First-principles data

crystal & space group & system & method & remark & result \\
\hline
Ca2 O8 Sn3 & No. 12 & - & r2SCAN & - & crystallographic density D$_x$ 5.20 g/cc; energy relative to the most stable decomposition products 16 meV per atom; crystal binding energy relative to isolated atoms 5.13 eV atom⁻¹ \\
Cu1 Rb1 Te3 Zr1 & No. 63 & - & r2SCAN & - & atomic volume 31.2 Å^3/atom \\
ordered ZnSiAs$_{1.5}$P$_{0.5}$ & No. 5 & - & HSEsol & without LO-TO splitting & highest Γ-point phonon frequency 477 cm-1 \\
rhombohedral CuFeO$_2$ & - & temperature: 300, mass of: Cu, mass: 12.0 & Boltzmann equation in r2SCAN+U, with Cu's mass set to 12 & without scattering by spins & lattice thermal conductivity along the b axis at 300 K (BTE, r2SCAN+U) with the atomic mass of one element modified 22.19 W/mK; lattice thermal conductivity along the c axis at 300 K (BTE, r2SCAN+U, one element's mass altered) 24.42 W/mK \\